Simulation summary

| Compound | Symmetry | System | Theory | Result |
|---|---|---|---|---|
| cubic VPd$_3$ | Pm$\bar{3}$m | - | HSE06 | largest atomic spin magnetic moment 2.137 μB |
| Ag2SiTe3 | Cc | - | HSE06 | mean atomic volume 30.6 Å³ per atom |
| monoclinic La$_2$Ni$_2$Ga | C2/c | Zn$_{\mathrm{Ga}}$, 1 in 6 | BEEF-vdW | density of states within about 0.4 eV of the Fermi energy 0.775 states/eV per atom |
| orthorhombic Nb$_3$CN$_2$ | Cmc2$_1$ | neutral N$_{\mathrm{C}}$, 24-atom cell | vdW-DF3-opt1 | density of states within about 0.4 eV of the Fermi energy 0.330 states/eV per atom |
| orthorhombic CaLaFe$_2$O$_6$ | Pmn2$_1$ | Y$_{\mathrm{La}}$, 1 in 4 | r2SCAN | density of states within about 0.4 eV of the Fermi energy 0.218 states/eV per atom; spin polarisation in the vicinity of the Fermi level 6.03 %; total magnetic moment per cell 35.31 μB; largest atomic spin magnetic moment 3.674 μB |
| D022 VAl$_3$ | I4/mmm | Ti$_{\mathrm{Al}}$ (site 2 of 2), 1 in 27 | HSE12s | density of states within about 0.4 eV of the Fermi energy 0.147 states/eV per atom |
| rhombohedral Zr$_3$C$_2$(11$\bar{2}$0) slab | R$\bar{3}$m | 6.6 Å film | SevenNet-l3i5 (machine-learned potential) | surface energy 2.11 J m-2 |
| orthorhombic BaBi$_2$O$_6$(010) slab | Fddd | 6.1 Å film | r2SCAN | surface energy 0.79 J m-2 |
| tetragonal Sc$_4$BiTe$_3$ | I4/mmm | Pb$_{\mathrm{Bi}}$, 1 in 4 | PBEsol | substitution energy 0.41 eV |
| hexagonal BaLaPt$_8$B$_2$ | P6/mmm | neutral v$_{\mathrm{Pt}}$ (6-fold site), 36-atom cell | r2SCAN+SOC | density of states within about 0.4 eV of the Fermi energy 0.388 states/eV per atom |
| orthorhombic Rh$_2$PtCuAl$_8$ | C222 | neutral Cu$_{\mathrm{Pt}}$, 48-atom cell | TM | density of states within about 0.4 eV of the Fermi energy 0.412 states/eV per atom |
| monoclinic Si$_{11}$Ge | C2 | - | r2SCAN | mean atomic volume 18.5 Å³ per atom |
| monoclinic SrAg$_4$Ge$_2$ | P2/m | neutral Ag$_{\mathrm{i}}$, 28-atom cell, from the pure elements | r2SCAN | E$_{form}$ 1.61 eV |
| Mg2Rh5CoB2 | P4/mbm | neutral B-on-Rh antisite (14-fold site), 40-atom cell | PBEsol | density of states within about 0.4 eV of the Fermi energy 0.541 states/eV per atom; spin polarisation in the vicinity of the Fermi level -27.34 %; total magnetic moment per cell 8.612 μB; largest atomic spin magnetic moment 1.997 μB |
| monoclinic Cd$_5$HgS$_6$ | P2 | Cl$_{\mathrm{S}}$ (next to 4 Cd), 1 in 12 | SG4 | substitution energy 0.42 eV |
| trirutile ZnTa$_2$O$_6$(100) slab | - | 4.7 Å film | r2SCAN | surface energy 1.08 J m-2 |